Simulation summary

Nb8In in I4/mmm, (110) surface, 20.8 Å film by PBEsol -> DOS within ~0.2 eV of E$_{F}$ 1.114 states/eV per atom
Th2Al2C3 in Pnnm, (010) surface, 11.5 Å film by r2SCAN -> DOS within ~0.2 eV of E$_{F}$ 0.181 states/eV per atom
ordered Sr$_{0.5}$Ca$_{0.5}$Ga, (010) thin film, film thickness ~8 Å, plane indexed on the ordered lattice by r2SCAN -> DOS within ~0.2 eV of E$_{F}$ 0.575 states/eV per atom
Mg2 Rh1 Zr1 in I4/mmm, #139, (100) slab, 6.4 Å slab by HISS -> DOS within ~0.2 eV of E$_{F}$ 0.788 states/eV per atom
Ti2Ni2Al in P4/mbm, (101) surface, 9.6 Å film by HSEsol -> DOS within ~0.2 eV of E$_{F}$ 0.450 states/eV per atom
Pd1 Ti1 Zr1 in P4/nmm, #129, (100) slab, 7.9 Å slab by LDA (remark: doubtful: the average over energy may be far from the value at the Fermi level itself, and can even change the other way) -> DOS within ~0.2 eV of E$_{F}$ 1.196 states/eV per atom
Ca1 Ir1 Ta1 in P4/nmm, #129 by BEEF-vdW -> DOS within ~0.2 eV of E$_{F}$ 0.669 states/eV per atom
Ag1 Au2 Nb1, (110) thin film, thickness ~8 Å, Zn replacing the outermost Ag atoms by r2SCAN (remark: doubtful) -> DOS within ~0.2 eV of E$_{F}$ 0.794 states/eV per atom
Mo3 Ti1 in Cmmm, #65, (010) slab, 6.7 Å slab by PBEsol -> DOS within ~0.2 eV of E$_{F}$ 1.226 states/eV per atom
Ir1 La2 Pd1 in Fm-3m, #225, (110) slab, 10.1 Å slab by rev-vdW-DF2 (remark: doubtful) -> DOS within ~0.2 eV of E$_{F}$ 0.614 states/eV per atom
LaRhAsF in P4/nmm by HSE06 (remark: doubtful: the average over energy may be far from the value at the Fermi level itself, and can even change the other way) -> DOS within ~0.2 eV of E$_{F}$ 0.209 states/eV per atom
Ir1 Pd2 Zn5 in I4/mmm, #139, (100) slab, 5.8 Å slab by r2SCAN (remark: doubtful) -> DOS within ~0.2 eV of E$_{F}$ 0.331 states/eV per atom